Computed values

| Formula | Symmetry | Functional | Remark | Enthalpy of mixing ΔH_mix from the Cm end members Sr₂Pb₂As₃Cl₃ and Sr₂Pb₂Bi₃Cl₃ [meV atom⁻¹] |
|---|---|---|---|---|
| monoclinic Bi₂Pb₂Sr₂AsCl₃ | Cm, #8 | DFT (LDA) | doubtful: the cell and its end members may not have kept one structure | 2.766 |
| monoclinic BiPb₂Sr₂As₂Cl₃ | Cm, #8 | DFT-HSE06 | doubtful: it includes the strain energy of another functional's geometry | -9.381 |